Calculated properties

Q: What does DFT-PBE give for TlSe-type GaInSe2 ((100) in-plane biaxial strain of -4.5%)?
A: The calculated band gap is 0.0 eV.

Q: What does DFT-PBE give for Ni2B (dinickel boride) (I4/mcm)?
A: The lattice constant a is 4.976 Å, the lattice constant c is 4.266 Å, the density is 8.062 g/cm³, the mean distance to the nearest neighbour is 2.133 Å, the shortest distance from Ni to its first shell of neighbours is 2.134 Å and the longest distance from Ni to its first shell of neighbours is 2.720 Å.
Measurements on it find a = 4.99, c = 4.245 Å (CuAl2 type (C16), X-ray diffraction) and a density of 7.9 g/cm³ (CuAl2 type).